Calculated properties

Within DFT-PBEsol, hydrogen diffusing interstitially in diamond cubic silicon (path: the lowest for long-range travel, charge +1) is found to have a migration barrier of 0.31 eV. Al(CH3)Cl* dissociation to AlCl* + CH3* on RuAl(100)-Al was studied in harmonic transition-state theory on r2SCAN+rVV10//rev-vdW-DF2 (remark: the same calculation in rev-vdW-DF2 missed its lab check on barriers), where its log10 of the forward rate constant in s⁻¹ (200 °C) equals 1.9, its log10 of the forward rate constant in s⁻¹ (300 °C) equals 3.8, its log10 of the forward rate constant in s⁻¹ (400 °C) equals 5.1 and its log10 of the backward rate constant in s⁻¹ (300 °C, per site at unit coverages) equals 9.5. Hf0.5Zr0.5O2 in the monoclinic P21/c structure, Si content 6.25% of cation sites, uncompensated oxygen-vacancy content 3.12% of oxygen sites (fully relaxed Hf15Zr15Si2O62 supercell, one special quasi-random structure) was studied in DFT-PBEsol (remark: not checked against measurements; the polar phase is strongly distorted), where its energy relative to the polar Pca21 phase equals -39.6 meV per formula unit. gaseous BH2(NH3) (name: amminedihydridoboron) was studied in r2SCAN-D4//ωB97X-D3(BJ) (remark: not checked against measurements), where its vertical ionization energy equals 6.35 eV, its adiabatic ionization energy equals 5.86 eV, its adiabatic electron affinity (the anion is in loosely held pieces) equals 1.38 eV and its anion vertical detachment energy (the anion is in loosely held pieces) equals 1.44 eV. An interstitial hydrogen atom in baddeleyite (zirconia) (spin-polarized, total moment 1 μB at charge state 0 and 0 μB at charge state -1, not the lowest-energy structure but a metastable one at charge state 0) was studied in HISS (remark: one charge is never the lowest (negative U); such values missed their lab check), where its relaxation energy (charge 0, from the geometry of charge -1) equals 1.80 eV and its relaxation energy (charge -1, from the geometry of charge 0) equals 2.04 eV. the gas-phase reaction Ir(allyl)(cod) → Ir(cod) + allyl (cod: 1,5-cyclooctadiene) was studied in CCSD(T)//PBE0-D3(BJ) (remark: not checked against measurements; the program warned about an electronic state), where its bond dissociation enthalpy at 298 K equals 386.0 kJ/mol. Within ωB97M-V/SMD//B3LYP-D4, the wet-etch reaction in which HF in water breaks the Si-Si bond of silicon modeled as a Si(SiH3)2(OH)-SiH3 cluster (microsolvated by 4 extra waters, 1 mol/L etchant, associative route) (remark: this method missed its lab check) is found to have an electronic energy of the product complex relative to the separated reactants of -133.4 kJ/mol. Within RPBE//rev-vdW-DF2, the SiH3N(CH3)2–TiSi2(131) adsorption system (Strukturbericht C54 substrate, Si/Ti termination, Miller indices in the a < b < c setting) (remark: the same calculation in rev-vdW-DF2 missed its lab check on binding energies; some starts fell apart, so it may be short-lived) is found to have a harmonic free energy of adsorption at 10 Pa (200 °C) of 0.76 eV, a harmonic free energy of adsorption at 10 Pa (300 °C) of 1.04 eV and a harmonic free energy of adsorption at 10 Pa (400 °C) of 1.32 eV. the gas-phase dissociative ionization e⁻ + InEtCl2 → InEtCl + Cl⁺ + 2 e⁻ was studied in r2SCAN-D4//ωB97X-D3(BJ) (remark: not checked against measurements), where its thermochemical threshold energy at 0 K equals 16.84 eV. Within HSE06 (partly with r2SCAN force constants) + T-matrix, Cr on B's site in BN (F-43m) (charge +1, 2 unpaired electrons) (remark: not checked against measurements; the defect's scattering is probably a little low; a weak resonance can come from the cell's size; leaves out scattering by the defect's spin or reorientation; from a small supercell, whose images affect the defect strongly) is found to have a resonant phonon-scattering frequency of 7.0 THz. The etch step XeF2(g) → F (on 2 Cu) + XeF (on 2 Cu) (XeF2 breaking its Xe-F bond) on clean Cu(100) surface (surface unit cell of 1.01 nm²) was studied in RPBE//r2SCAN+rVV10 (remark: not checked against measurements), where its reaction energy (from the separated reactants to the product) equals -1.44 eV. Pt on Mg's site in MgO (Fm-3m) (in its lowest form at each charge) was studied in DFT-r2SCAN (remark: not checked against measurements), where its transition level above valence band (+1/0) equals 2.56 eV, its pressure coefficient of the transition level's height above the valence band (+1/0) equals 14 meV/GPa and its pressure coefficient of the transition level's depth below the conduction band (+1/0) equals 48 meV/GPa. Within rev-vdW-DF2//r2SCAN+rVV10, a restructured amorphous Si3N4 surface bearing NH2 and NH following exchange of 1.7 NH2 per nm² for chlorine (surface unit cell of 1.16 nm²) (remark: one patch of a glass that a learned potential made) is found to have a shift of the vacuum level from the unmodified surface (against the potential deep in the slab) of 0.53 eV. Within DFT-HSE06, a molybdenum dopant on a scandium site in cubic scandium oxide (Ia-3) (8a site, CN = 6 (O), d_avg = 2.12 Å) (remark: less sure for a partly filled d or f shell; the host's gap may be too narrow) is found to have a transition level above valence band (0/-1) of 5.49 eV and a transition level below conduction band (0/-1) of 0.22 eV. Within DFT-HSE06, an O vacancy with one extra Cl atom near the interface between (001)-oriented bixbyite In2O3 and an amorphous Al2O3 overlayer (in the bixbyite In2O3 region, d = 7.3 Å from interface 1) (remark: one site in one model) is found to have a net spin moment (charge state +1) of 0.00 μB, a length of the Cl atom's shortest bond, to In (charge state +1) of 2.405 Å and an intrinsic atomic orbital (IAO) charge of the Cl atom (charge state +1) of -0.07 e. the polar dissociation of an isolated TiF3(OH) molecule to TiF3⁺ and OH⁻ by electron impact was studied in PBE0-D3(BJ)//ωB97X-D3(BJ) (remark: not checked against measurements), where its thermochemical threshold energy at 0 K equals 12.24 eV.